Computed values

1. VZrCN (P4/nmm, #129): PBEsol elastic stiffness coefficient c33 403.8 GPa, elastic stiffness coefficient c44 130.3 GPa, Poisson's ratio (Hill) 0.246, longitudinal sound velocity v_l (polycrystalline) 8.512 km/s, transverse elastic wave velocity in the polycrystal 4.941 km/s, Debye temperature from elastic constants 743.8 K
2. Ti2Pt2NiCuAl2 (P-4m2, #115): HSEsol elastic stiffness coefficient c33 220.4 GPa, elastic stiffness coefficient c44 25.65 GPa, Poisson's ratio (Hill) 0.429, longitudinal sound velocity v_l (polycrystalline) 4.862 km/s, transverse elastic wave velocity in the polycrystal 1.709 km/s, Debye temperature from elastic constants 241.4 K
3. ZrWSe2Te2 (P3m1, #156): rVV10 elastic stiffness coefficient c33 48.07 GPa, elastic stiffness coefficient c44 16.43 GPa, Poisson's ratio (Hill) 0.246
4. CaCu2SiP (I4mm, #107): HSE06 elastic stiffness coefficient c33 198.1 GPa, elastic stiffness coefficient c44 78.33 GPa, Poisson's ratio (Hill) 0.209, longitudinal sound velocity v_l (polycrystalline) 6.219 km/s, transverse elastic wave velocity in the polycrystal 3.770 km/s, Debye temperature from elastic constants 492.8 K
5. Lu2PbI2 (R-3m, #166): rVV10 elastic stiffness coefficient c33 36.36 GPa, elastic stiffness coefficient c44 11.67 GPa, Poisson's ratio (Hill) 0.269
6. CaZnSi (P4/nmm, #129): PBEsol elastic stiffness coefficient c33 103.6 GPa, elastic stiffness coefficient c44 41.90 GPa, ħω_p (directional average) 2.584 eV, Drude ħω_p (ab-plane component) 3.029 eV, Drude plasma energy ħω_p along the c axis 1.299 eV, product of resistivity and electron mean free path, averaged over directions 37.84 10⁻¹⁶ Ω m²
7. W5MoN6 (P3m1, #156): PBEsol elastic stiffness coefficient c33 688.2 GPa, elastic stiffness coefficient c44 52.84 GPa, Poisson's ratio (Hill) 0.392, longitudinal sound velocity v_l (polycrystalline) 5.589 km/s, transverse elastic wave velocity in the polycrystal 2.360 km/s, Debye temperature from elastic constants 351.6 K
8. Li2PbF6 (P-31m, #162): HSE06 elastic stiffness coefficient c33 106.5 GPa, elastic stiffness coefficient c44 43.21 GPa, Poisson's ratio (Hill) 0.253, longitudinal sound velocity v_l (polycrystalline) 4.371 km/s, transverse elastic wave velocity in the polycrystal 2.512 km/s, Debye temperature from elastic constants 368.6 K